Calculated properties

compound, space group, system, method, remark, result
HgMnTe2 (11-20) surface, R-3m, film thickness 3.8 Å, GGA-PBEsol, -, largest spin moment on one atom 4.339 μB
Ni2Si2Zr, I4/mmm, "Ta_Zr, 1-in-5 replacement", GGA-PBEsol, -, density of states within about 0.4 eV of the Fermi level 0.600 states/eV per atom
Ir6La2Si6Sr, Fmmm, -, N12, -, calculated band gap 0.0 eV
Zr4C2SbAs, P-6m2, "Pb substituting for As, 1 in 4", r²SCAN, -, density of states within about 0.4 eV of the Fermi level 0.445 states/eV per atom
BaIrSbO6, P312, "(11-20) surface, 8.0 Å film", GAM, -, largest spin moment on one atom 0.545 μB
In2TaTi3 (110) surface, P4/mmm, film thickness 9.3 Å, r2SCAN+SOC, -, calculated band gap 0.0 eV
Cs2GeSb2, C2/c, "Sn_Ge, 1-in-6 replacement", PET-OMat-S (machine-learned potential), -, substitution energy -0.2 eV
LaN2OTa, P21/m, "C_N (4-fold site), 1-in-12 replacement", HSE, -, substitution energy 4.2 eV
CoCuTi6, I4/mmm, -, HSE, doubtful: it includes the strain energy of another functional's geometry, formation energy 0.0 eV per atom
Ge5Si5C2, P1, "neutral Ge vacancy (site 1 of 5), 48-atom cell, from the pure elements", HSE, doubtful: it includes the strain energy of another functional's geometry, formation energy 0.4 eV
AsTaTe (100) surface, Immm, film thickness 7.1 Å, HSE, -, work function 5.0 eV
MoVS2Se2, P-6m2, "neutral Se-on-S antisite, 24-atom cell, from the pure elements", HSE, doubtful: it includes the strain energy of another functional's geometry, formation energy 0.2 eV